First-principles data

r2SCAN+rVV10 run on a free-standing (001) film of 6 cation layers cut from tetragonal (P42/nmc) Hf0.5Zr0.5O2, indexed on a 3.6 × 3.6 × 5.2 Å cell, Hf and Zr in alternate planes, with 1 H2O taken up on each face per 26 Å² cell (remark: not checked against measurements; the film left that phase as it relaxed, and what it became depends on the search; sensitive to the arrangement of H) finished: mean cation Bader charge in cation layer 1 (counted from the face with the higher vacuum level) = 2.65 e, mean cation Bader charge in cation layer 2 (counted from the face with the higher vacuum level) = 2.67 e, mean cation Bader charge in cation layer 3 (counted from the face with the higher vacuum level) = 2.67 e, mean cation Bader charge in cation layer 4 (counted from the face with the higher vacuum level) = 2.67 e, mean cation Bader charge in cation layer 5 (counted from the face with the higher vacuum level) = 2.67 e, mean cation Bader charge in cation layer 6 (counted from the face with the higher vacuum level) = 2.65 e
RPBE run on the Σ31 (7-32)[11-2] symmetric tilt grain boundary in fcc Cu (remark: the same calculation in r2SCAN missed its lab check; a lower structure may exist; may depend on the cell's size) finished: grain boundary energy = 0.646 J/m²
ωB97M-V//r2SCAN+rVV10 run on hydrogen-covered silicon (001)-2×1 surface with its in-plane lattice parameter changed by +1.5%, reaction H(g) + H* → H2(g) (abstraction by a radical) at a surface Si atom, surface cell area 2.44 nm² (remark: not checked against measurements) finished: reaction energy (from the separated reactants to the separated products) = -1.00 eV, reaction energy (from the separated reactants to the adsorbed products, before desorption) = -1.03 eV, desorption energy of the gaseous product = 0.04 eV
r²SCAN run on orthorhombic Ti2Sn3 [Cmce], r2SCAN-optimized geometry with lattice parameters a < c < b finished: ballistic conductance per area (across the (111) plane) = 0.238 ×10¹⁵ S/m²
scalar-relativistic Hartree-Fock run on an isolated pair of neutral Ni and Pt atoms, lowest electronic state found, spin-unrestricted (remark: unlike r2SCAN's) finished: net number of unpaired spins (1.5 Å apart) = 4
ωB97M-V//ωB97X-D3(BJ) run on gas-phase electron-impact dissociative ionization RuI2(CO)3 + e⁻ → I⁺ + RuI(CO)3 + 2e⁻ (remark: not checked against measurements; includes a large, rough spin-orbit shift) finished: thermochemical threshold energy at 0 K = 12.17 eV
RPBE//r2SCAN+rVV10 run on clean Si(001)-(2×1) surface with Sb as the topmost atomic layer, reaction In (adatom) + Sb (top layer) → In (top layer) + Sb (adatom) (an adatom's exchange into the top layer), surface cell area 2.36 nm² (remark: not checked against measurements; its electronic state is in doubt) finished: activation barrier = 1.32 eV, reverse barrier (from an intermediate) = 0.20 eV
ωB97M-V//r2SCAN+rVV10 run on amorphous SiO2 surface bearing 4.1 OH groups per nm², reaction O-H* + Hf(NMe2)4 → O-Hf(NMe2)3* + HNMe2 (Hf(NMe2)4 = tetrakis(dimethylamido)hafnium) at a full inhibitor layer of 2,2,6,6-tetramethyl-3,5-heptanedione (enol) (bound by Hthd + OH* → C11H19O2* + H2O; 1.4 per nm²), less one molecule per cell,, 1.45 nm² surface unit cell (remark: not checked against measurements; from a constrained structure, not a true saddle; one patch of a glass that a learned potential made; the slab has a lower form) finished: transition-state energy (relative to the separated reactants) = -1.06 eV, activation barrier (from the adsorbed state) = 0.25 eV
r2SCAN+rVV10 run on clean (110) surface of InAs, reaction MoO2Cl2 → MoO2Cl* + Cl* (dissociative adsorption), surface cell area 1.57 nm² finished: Mo-As distance at the transition state (a bond that the reaction forms) = 2.51 Å, Cl-In distance at the transition state (a bond that the reaction forms) = 2.52 Å, Mo-Cl distance at the transition state (a bond that the reaction breaks) = 3.09 Å, lower bound on the transition state's imaginary frequency = 69 cm-1
r2SCAN + T-matrix and Boltzmann transport run on diamond-cubic Ge [Fd-3m], Mo on Ge's site, neutral, 2 unpaired electrons, 1e20 defects/cm³, 300 K, relaxation-time approximation (remark: this method missed its lab check; leaves out scattering by the defect's spin or reorientation) finished: phonon frequency (below which 50% of the heat is carried) = 1.1 THz, phonon mean free path (below which 50% of the heat is carried) = 570 nm
r2SCAN ΔSCF on r2SCAN+rVV10 geometries run on bare Rh(111), Al atom (bonded to O and 2 C, and to 2 Rh of the surface) of intact adsorbed AlMe2(OiPr), coverage 1.01 per nm² (remark: not checked against measurements; partly dissociated, with a bond stretched by over 18%; at best metastable, as a reacted form is lower) finished: core-level Al 2p3/2 binding-energy shift (relative to Al bonded to O and 2 C in gaseous AlMe2(OiPr), after adding the adsorbate-free surface's work function) = -1.52 eV, initial-state part of the Al 2p3/2 shift (relative to Al bonded to O and 2 C in gaseous AlMe2(OiPr), after adding the adsorbate-free surface's work function) = 1.31 eV, final-state (screening) part of the Al 2p3/2 shift (relative to Al bonded to O and 2 C in gaseous AlMe2(OiPr), after adding the adsorbate-free surface's work function) = -2.83 eV
RPBE//rev-vdW-DF2 run on atomic O adsorbed on Ru(0001) precovered with 1.9 chd per nm², 1.59 nm² cell, chd: 1,3-cyclohexadiene (remark: the same calculation in rev-vdW-DF2 missed its lab check on clean surfaces) finished: formation energy (against H2O(g) and H2(g)) = -0.20 eV